{"formula": "ZnCu2S6", "sg": "No. 58", "xc": "r2SCAN+rVV10", "ρ [g cm⁻³]": 4.27, "decomposition energy ΔE_d (compound minus competing phases) [meV atom⁻¹]": 63, "cohesive energy [eV/atom]": 3.44, "electronic density of states at the Fermi level N(E_F) [per eV per atom]": 0.34}